At the MACE-MPA-0 (machine-learned potential) level, Cu4C4N4TeSeS2 (space group Cm) shows an E_form of 0.16 eV per atom.
According to PBEsol+DMFT, Zn substituting for Sn in Fe3Sn (space group P63/mmc) (1 in 6) has a largest screened d-shell local moment in the paramagnetic phase of 1.673 μB and a largest equal-time local magnetic moment of any d shell of 2.267 μB.
According to r2SCAN+D3(BJ)-ATM, the (11-20) facet of LiAuH2 (space group R-3m) (11.0 Å thin film) has a valence band maximum below the vacuum level of 4.84 eV.
According to r2SCAN+rVV10, ScZnIn2 (space group Cmcm) has a volume of 20.1 Å3/atom.
According to PET-MAD-S 1.6 (machine-learned potential), Vac_Ti^{0} in Ti2Pt9Zn (space group P4/mmm) (24 atoms per supercell, pure elements as reference) has a formation energy E_f of 4.27 eV.
At the r2SCAN+rVV10 level, the (0 1 0) facet of V3C (space group Pnma) (9.8 Å thin film) shows a specific surface energy of 3.56 J/m².
At the PET-OMat-S (machine-learned potential) level, Pd7SnP2 (space group Fmmm) shows a volume of 15.9 Å3/atom.
According to DFT-LDA, C_N (site 4 of 4) in ordered In0.25Al0.75N (space group Pm) (doped with 6.25% carbon) has a total spin magnetic moment of the cell of 1 μB and a largest local spin magnetic moment μ_spin of 0.518 μB.
At the DFT (r2SCAN) level, a neutral O vacancy in BaRhBiO6 (space group P312) (27-atom cell, from the pure elements) shows a formation energy E_f of 1.44 eV.
According to HISS, the (1 0 0) facet of In2GaP2Sb (space group I-4m2) (6.3 Å thin film) has a calculated Eg of 0.49 eV.
At the r2SCAN+rVV10 level, Mn_Cu in MgCu2SiSe4 (space group Pmn2_1) (1 in every 8 substituted) shows a total spin magnetic moment of the cell of 4.074 μB and a largest local spin magnetic moment μ_spin of 4.058 μB.
According to DFT (r2SCAN), Ru3Ni3GeSi2 (space group P-62m) has a mean density of states in a window of roughly ±0.4 eV centred on EF of 0.724 states/eV per atom.
At the DFT (PBEsol) level, Fe10Co12AlIn (space group C2/m) shows a volume of 11.3 Å3/atom.
At the r2SCAN+SOC level, the (10-10) facet of Au2Cu3In (space group P-62m) (12.7 Å thin film) (remark: doubtful: it includes the strain energy of another functional's geometry) shows a specific surface energy of 1.08 J/m².
At the r2SCAN+SOC level, La substituting for Sr in Sr2Pt3AgAl4 (space group P-4m2) (1 in 8) (remark: doubtful: it includes the strain energy of another functional's geometry) shows a ΔE_sub of -0.64 eV.
According to hybrid DFT (HSE06), ordered In0.6Al0.4Sb (space group R3m) has a calculated Eg of 0.91 eV.